According to MACE-MPA-0 (machine-learned potential), TiCoCu (I4mm) (+1.6% biaxial strain in the (001) plane) has an atomic volume of 13.2 Å^3/atom.
According to r2SCAN, intermetallic LuIrAl (P-62m) has an atomic volume of 18.2 Å^3/atom.
According to r2SCAN, Ba2F2O3Ti (P4/nmm) has an atomic volume of 15.6 Å^3/atom.
At the HSE06 level, SiSn (P-3m1) (-2% uniaxial strain along [11-20]) shows an atomic volume of 26.7 Å^3/atom.